Cd2ZnSSe2 (I-4m2), (100) surface, 10.5 Å film
functional: PBE+D3
electron affinity: 4.24 eV

InGaAl3As5 (R3m), (11-20) surface, 8.2 Å film
functional: PW91
remark: doubtful: it includes the strain energy of another functional's geometry
surface energy: 0.61 J/m²

Ge3 N4 (I-43d, no. 220), point defect V(N)^{0}, 28-atom simulation cell
functional: PBEsol
remark: doubtful
net spin moment of the cell: 0.011 μB
largest spin moment on one atom: 0.001 μB

Co1 Cu1 (10-10) surface (P-3m1, no. 164), 4.4 Å thick
functional: RPBE
computed band gap: 0.00 eV

As1 Mg2 Na2 Sb1 (110) surface (Pmma, no. 51), 4.5 Å thick
functional: LDA
electron affinity: 2.96 eV

Mo4 Ta3 Ti1 (Cmm2, no. 35), point defect Hf(Mo) (site 4 of 4), 25% Hf doping
functional: PBEsol
lattice constant a: 3.211 Å
lattice constant b: 4.717 Å
lattice constant c: 17.84 Å
mean distance from the doped site to its 14 nearest neighbours: 3.061 Å
change in volume per atom: 4.171 %

LaMn2Si2 (I4/mmm), (101) surface, 11.1 Å film
functional: LDA
density of states within about 0.2 eV of the Fermi level: 0.789 states/eV per atom
spin polarisation near the Fermi level: -14.28 %
largest spin moment on one atom: 3.096 μB

Pb2SSe (P4mm), (110) surface, 18.4 Å film
functional: LAK
electron affinity: 3.13 eV

Ge1 Si11 (C2, no. 5), point defect Li(i)^{0}, 36-atom simulation cell
functional: PBE
largest shift of a host atom: 0.088 Å

Ru (10-10) surface, 7.0 Å thick
functional: PBE+rVV10L
remark: doubtful: it includes the strain energy of another functional's geometry
surface energy: 3.39 J/m²

Cd1 Mg2 O6 Zn3 (Cm, no. 8)
functional: PBEsol
lattice constant a: 11.97 Å
lattice constant b: 3.308 Å
lattice constant c: 7.828 Å
β of the conventional cell: 104.4 °

HfGeO4 (Ima2)
functional: r²SCAN
remark: doubtful
hole mass (harmonic mean over directions): 2.977 m_e

GeSb2Se4 (R3m), sheet, 1 layer
functional: rev-vdW-DF2
remark: doubtful
electron affinity: 4.97 eV

ordered Cd0.5Zn0.5Se (P3m1, no. 156)
functional: PBE
lattice constant a: 4.198 Å
lattice constant c: 6.938 Å
density: 5.263 g/cm³
mean distance to the nearest neighbour: 2.534 Å
shortest distance between two atoms: 2.480 Å

Cl2 Hf1 N2 Zr1 (C2/m, no. 12), 2D sheet, layer count 1
functional: rev-vdW-DF2
ionization potential: 6.91 eV

ordered SiSe1.5S0.5 (C2, no. 5)
functional: PBE
computed band gap: 2.46 eV

Ge3Si3N8 (P-6), neutral Si vacancy, 28-atom cell, from the pure elements
functional: PBEsol
formation energy: 11.84 eV

L12 LaSn3 (Pm-3m), (111) surface, 10.9 Å film
functional: PW91
work function: 3.65 eV

Ag2 K1 Sb1 Te4 (100) surface (I-42m, no. 121), 14.6 Å thick
functional: RPBE
electron affinity: 3.33 eV

GaSBr, As substituting for S in a sheet, 12.5% As
functional: TPSS
remark: doubtful
net spin moment of the cell: 0.111 μB
largest spin moment on one atom: 0.021 μB

WMoSe4 (P-6m2), V substituting for W, 1 in 4
functional: rev-vdW-DF2
lattice constant a: 3.310 Å
lattice constant c: 12.92 Å
mean distance from the doped site to its 6 nearest neighbours: 2.496 Å
change in volume per atom: -0.673 %

O6 Pb2 Ti1 Zr1 (Pm, no. 6), point defect Ti(i)^{0}, 30 atoms per supercell, pure elements as reference
functional: MACE-MPA-0 (machine-learned potential)
formation energy: 1.54 eV

PtSeTe (P3m1), P substituting for Se, 25% P
functional: PBE+D3(BJ)
density of states within about 0.4 eV of the Fermi level: 0.293 states/eV per atom

Ca1 Hf1 Rb2 Se4 (010) surface (C2/m, no. 12), 8.1 Å thick
functional: PET-MAD-S 1.6 (machine-learned potential)
surface energy: 0.37 J/m²